DD-r2SCAN run on MgO (Fm-3m), Zr on Mg's site, in its lowest form at each charge (remark: not checked against measurements) finished: ΔV_rel (q = +2, EF = EV) = 10.3 Å3, V_rel (q = +2, EF = CBM) = 31.1 Å3, change in formation energy per unit tensile biaxial strain in the (001) plane for charge state +2 with the Fermi level at the valence band maximum = -163 meV/%, dE_f/dε (uniaxial stress ∥ [110], tensile ε > 0, q = +2, EF = E_VBM) = -76 meV/%
transition-state theory on r2SCAN+rVV10 run on amorphous Si3N4 with 4.3×10¹⁴ cm⁻² NH2 and 4.3×10¹⁴ cm⁻² NH, reaction C3H7Cl2Si* + H* → C3H8 + Cl2Si* at a full inhibitor layer of trichloro(propyl)silane (bound by Si(nPr)Cl3 + H* → SiC3H7Cl2* + HCl; 2.6 per nm²), 1.16 nm² of surface per supercell (remark: this method missed its lab check on layers' densities and losses; its edge-sharing tetrahedra may be unusually reactive; one patch of a glass that a learned potential made; the slab has a lower form; with estimated vibrations) finished: log10 of the forward pre-exponential factor (in s⁻¹) at 250 °C = 13.5, decadic logarithm of the rate constant for the forward step in s⁻¹ at 250 °C = -18.0
DFT-LDA run on monoclinic (P21/c) ZrO2 with Y on 12.5% of the cation sites and Mo on 6.25% of the cation sites, stress-free, one quasi-random Zr26Y4Mo2O64 cell (remark: not checked against measurements) finished: average ion-clamped dielectric constant ε∞ = 5.48
RPBE//PBE0-D3(BJ) run on gas-phase reaction Al(CH3CH(CH2)CH3)2(hfac) → Al(CH3CH(CH2)CH3)2 + hfac, hfac: hexafluoroacetylacetonate (remark: not checked against measurements) finished: ΔrH(298 K) = 491.7 kJ/mol
ωB97X-D3(BJ) run on gaseous HfCpH⁺, doublet, cation of: (cyclopentadienyl)hydridohafnium finished: distance from the Hf centre to the nearest ligand C atom = 2.389 Å, maximum centre-to-ligand Hf–C distance = 2.442 Å, Hf(center)–H(ligand) distance = 1.813 Å, ∠(Cp_cent–Hf–H) = 105 degrees
PBE0-D3(BJ)//ωB97X-D3(BJ) run on gaseous BiOF, name: fluorooxobismuth (remark: not checked against measurements) finished: IP_vert = 10.22 eV, first adiabatic ionization energy = 9.79 eV, vertical electron affinity (VEA) = 1.63 eV, electron affinity E(optimized neutral) − E(optimized anion) = 1.84 eV, vertical photodetachment energy of the anion = 1.94 eV
scalar-relativistic MP2 run on isolated system of one neutral antimony atom and one neutral rhenium atom, lowest state identified, atoms colliding head-on, vs. initial relative kinetic energy (remark: not checked against measurements; lacks spin-orbit coupling, which matters here) finished: distance of closest approach r0 at E = 1 eV = 2.000 Å, distance of closest approach r0 at E = 3 eV = 1.911 Å, distance of closest approach r0 at E = 10 eV = 1.745 Å, distance of closest approach r0 at E = 30 eV = 1.536 Å, distance of closest approach r0 at E = 100 eV = 1.250 Å
r2SCAN on r2SCAN+rVV10 geometries run on bare NiSi(010), in the setting Pnma, whose b is the shortest axis, C atom (bonded to H, N and C) of intact adsorbed pyridine, coverage 0.89 per nm² (remark: the thin slab distorts; the surface is metastable, as it has a lower form) finished: ground-state q_Bader(C) = 0.42 e, Bader charge on C in the core-hole state, including the charge of the hole = -0.76 e, change in adsorbate Bader electron population from the ground state to the core-hole state (overestimates electron transfer) = 0.91
DD-RSH-CAM run on α-quartz SiO2 (P3221), interstitial H (remark: the host's gap may be too wide; this method missed its lab check) finished: ε(+/-) − Ev = 7.29 eV, Ec − ε(+/-) = 3.63 eV
r2SCAN on r2SCAN+rVV10 geometries run on HfO2 (amorphous, 6.7 surface OH per nm²), surface O atom (bonded to H and Hf, and to Hf of the adsorbate; level with the adsorbate-free surface's top heavy atom; one of 2 alike) beside intact adsorbed HfCl4, surface concentration Γ = 0.84 nm⁻² (remark: one small patch, and a learned potential made the glass) finished: ground-state q_Bader(O) = -1.33 e, Bader charge on O in the core-hole state, including the charge of the hole = -0.82 e
PBE0-D3(BJ) run on gaseous Ti(C5Me5)(OtBu)3 finished: min. d(Ti-C) (central atom–ligand) = 2.402 Å, longest Ti–C distance from central atom to ligand = 2.418 Å, Ti-O bond distance, center to ligand = 1.810 Å, IAO partial charge of the central Ti atom = 1.43 e, QTAIM charge on the central Ti = 2.20 e
r2SCAN on HSE06 geometries run on c-silicon, gold–fluorine defect pair (Au_Si–F_i), charge +1, spin 1/2, about Cs symmetry, nucleus: Si with 3 Si at 2.33 to 2.36 Å and 1 Au at 2.44 Å, 4.18 Å from the atom with the most spin, mean of 2 alike (remark: rough, as it's sensitive to the k-mesh; the isotropic part lacks core polarization) finished: isotropic hyperfine constant a(²⁹Si) = -26.5 MHz, axial spin-dipolar term b of the ²⁹Si A-tensor (A∥ = a_iso + 2b) = -9.27 MHz
r2SCAN+rVV10 run on monoclinic P21/c HfO2 with 12.5% cation-site La doping and 3.12% of O sites vacant for charge compensation, fully relaxed, single Hf28La4O62 SQS (remark: not checked against measurements) finished: polycrystalline bulk modulus in the Hill approximation = 179 GPa, shear modulus (Voigt–Reuss–Hill average) = 85 GPa
scalar-relativistic r2SCAN run on isolated system of one neutral cadmium atom and one neutral osmium atom, for the lowest-energy unrestricted determinant found finished: S² expectation value at an internuclear distance of 0.9 Å = 2.01, S² expectation value at an internuclear distance of 1 Å = 2.02, S² expectation value at an internuclear distance of 1.1 Å = 2.01, S² expectation value at an internuclear distance of 1.2 Å = 2.09, S² expectation value at an internuclear distance of 1.3 Å = 2.08, S² expectation value at an internuclear distance of 1.4 Å = 2.04
HSE06 (relaxed in HSE06) run on a-In2O3 with interstitial F, fluoride site in the -1 state, F bound to 2 In (2.12, 2.14 Å), EF at the CB edge, ref. ½F2 (remark: a learned potential made the glass; not checked against measurements; one site in one model; includes a lasting rearrangement of the glass) finished: defect formation energy, q = -1 = -2.55 eV
RPBE//rev-vdW-DF2 run on the reaction C2H6* → C2H5* + H* on Si-terminated C54-TiSi2(111) (remark: the reactant is unbound in this method, so this means little) finished: activation energy from the adsorbed reactant = 1.74 eV
r2SCAN+rVV10 on rescaled r2SCAN geometries run on TiAlN2 (I41/amd), oxygen hopping between interstitial positions, stable configuration: substitutional O on the N sublattice plus the ejected N atom (remark: not checked against measurements) finished: classical energy barrier to three-dimensional migration (no ZPE) = 2.57 eV, 3D diffusion barrier with r2SCAN zero-point correction = 2.57 eV
scalar-relativistic Hartree-Fock run on an isolated pair of neutral He and S atoms, lowest electronic state found, relative to the separate atoms (remark: not checked against measurements) finished: pair potential V(r) at r = 0.05 Å = 6615.8 eV, pair potential V(r) at r = 0.07 Å = 4240.9 eV, pair potential V(r) at r = 0.1 Å = 2538.3 eV, pair potential V(r) at r = 0.125 Å = 1789.5 eV, pair potential V(r) at r = 0.15 Å = 1322.8 eV, pair potential V(r) at r = 0.2 Å = 802.3 eV
r2SCAN meta-GGA run on amorphous oxide of Ga and Zn in the atomic ratio 1:1, Zn atom (bonded to 4 O; 2.81 Å from the defect) at an O vacancy holding two H (charge +2; as one H on metal and a hydroxyl; the missing O was bonded to 2 Ga and 1 Zn; nearest metals Ga at 1.7 Å, Ga at 2.1 Å, Zn at 2.2 Å, Zn at 3.3 Å and Zn at 3.5 Å) (remark: such values missed their lab check; a learned potential made the glass) finished: ⁶⁷Zn quadrupole coupling constant (C_Q) = 31.0 MHz, EFG asymmetry parameter η = 0.48
PBEsol ΔSCF on r2SCAN+rVV10 geometries run on Mo(110), with half a layer of O in threefold hollows (2×1), surface Mo atom (bonded to O, H and 10 Mo; 1.2 Å below the adsorbate-free surface's top heavy atom; one of 5 alike) beside reacted trisilylamine (split into H6NSi3 (on Mo and O) and 3 × H (on Mo)), coverage 0.89 per nm² (remark: its lab check passed, but had no case like this; other products may be lower) finished: Mo 3d5/2 binding energy (referenced to the Fermi level, calibrated to one measured line) = 227.96 eV, molybdenum 3d5/2 core-electron binding energy shift (ΔCEBE) from the same level in the substrate = 0.07 eV
rev-vdW-DF2 run on CH3CCCCH3 adsorbed on the Al/Rh-terminated RhAl(110) surface (remark: this method missed its lab check) finished: formation energy w.r.t. CH4(g) + H2(g) = 5.38 eV
harmonic transition-state theory on rev-vdW-DF2 run on elementary step CH3CH* → CH3C* + H* on the Al-terminated (110) surface of γ-TiAl (remark: this method missed its lab check on barriers) finished: log10 kf(200 °C) in s⁻¹ = 10.2, log10 kf(300 °C) in s⁻¹ = 10.8, log10 kf(400 °C) in s⁻¹ = 11.2, 300 °C reverse rate constant per site at unit coverages, log10(k/s⁻¹) = 5.8
PBE0-D3(BJ)//ωB97X-D3(BJ) run on gas-phase reaction HfCpCl3 + Si(OH)(OSiH3)3 → Hf(OSi(OSiH3)3)Cl3 + CpH, second reactant: a molecular model of a lone silanol; surface modeled: silica (remark: not checked against measurements) finished: ΔrH(298 K) = 9.0 kJ/mol
transition-state theory on r2SCAN+rVV10 run on bare Ru(0001), reaction C6H9* + H2O → hexyne + OH* at a full inhibitor layer of 3-hexyne (bound by hexyne → C6H9* + ½ H2; 3.2 per nm²), 1.57 nm² cell, gas at 10 Pa (remark: this method missed its lab check on layers' densities and losses; a higher saddle may lie on the way) finished: Arrhenius activation energy for reaction from the adsorbed state (250 °C) = 0.73 eV, log10 of the pre-exponential factor for the reaction from the adsorbed state in s⁻¹ at 250 °C = 12.7, log10[k(250 °C)/s⁻¹] for the adsorbed precursor state reacting = 5.7, base-10 logarithm of the reverse rate coefficient in s⁻¹ at 250 °C = 4.0, log10 of the reactive sticking coefficient at 250 °C = -18.5